Calculated properties

According to ωB97M-V//ωB97X-D3(BJ), the NCl⁻ + Br dissociation channel of gas-phase NClBr⁻ (a loose complex of fragments) (remark: not checked against measurements) has a dissociation energy (T = 0 K) of 2.97 eV. According to ωB97M-V//ωB97X-D3(BJ), the unimolecular gas-phase decomposition of LaCl3(PH3) to LaCl3 + PH3 (remark: not checked against measurements) has a 0 K bond dissociation energy of 0.63 eV.